Simulation summary

1. Eu₆InZn (P6̄m2): PET-OMat-S (machine-learned potential) bulk modulus 18 GPa
2. lithium hafnate (Immm): HSE06@PBE theoretical band gap 5.9 eV